First-principles data

| Crystal | Space group | Functional | Remark | Top optical phonon [cm-1] |
|---|---|---|---|---|
| CaMgSi | Pnma, no. 62 | DFT (r2SCAN) | without LO-TO splitting | 300 |
| IrO6RuSr | P312, no. 149 | DFT (r2SCAN) | without LO-TO splitting | 658 |
| BrCsF4 | Immm, no. 71 | DFT (r2SCAN) | without LO-TO splitting | 513 |
| FeNiO6Te | P42nm, no. 102 | r2SCAN+U | without LO-TO splitting | 741 |